Simulation summary

According to HSE, an aluminum interstitial (Al_i) in cubic boron arsenide (net charge +1 e) (remark: rough, as its electronic state depends on the k-points) has a separation between the aluminum atom and each of its 4 nearest boron atoms of 2.11 Å and a separation between the aluminum atom and each of its 6 nearest arsenic atoms of 2.52 Å.